Computed values

non-crystalline Ga10Ge7As19Se55S9 by r2SCAN+D3 (remark: a learned potential made the glass) => formation energy per atom -0.202 eV/atom
amorphous Al79B21 oxide by r2SCAN+rVV10 (remark: a learned potential made the glass) => material density 3.00 g/cm3
non-crystalline Ga19Te81 by r2SCAN (remark: a learned potential made the glass) => static dielectric constant 28.718
non-crystalline (In2O3)0.709(WO3)0.291 by r2SCAN+rVV10 (remark: a learned potential made the glass) => vibrational specific heat (harmonic, T = 500 K) 0.401 kJ/(kg K), vibrational specific heat (harmonic, T = 600 K) 0.413 kJ/(kg K)
non-crystalline Ge18Sb6Se76 by r2SCAN+rVV10 (remark: a learned potential made the glass; its conductivities tend to be high) => k_min(300 K) in the Cahill-Pohl model 0.25 W/m·K, Cahill-Pohl lower limit to the thermal conductivity at high T 0.25 W/m·K, longitudinal elastic wave speed 2.11 km/s, shear wave speed 1.14 km/s
non-crystalline Si90C10 (at.%, 2.368 g/cm3) by r2SCAN+rVV10 (remark: a learned potential made the glass; this method failed its lab check; its conductivities tend to be low) => k_AF (T = 600 K) 0.859 W/m·K
non-crystalline 65SnO2·22GeO2·13ZnO by r2SCAN+rVV10 (remark: a learned potential made the glass) => vibrational specific heat (harmonic, T = 100 K) 0.172 kJ/(kg K), vibrational specific heat (harmonic, T = 150 K) 0.254 kJ/(kg K), vibrational specific heat (harmonic, T = 200 K) 0.319 kJ/(kg K), vibrational specific heat (harmonic, T = 250 K) 0.369 kJ/(kg K), vibrational specific heat (harmonic, T = 300 K) 0.406 kJ/(kg K), vibrational specific heat (harmonic, T = 400 K) 0.454 kJ/(kg K)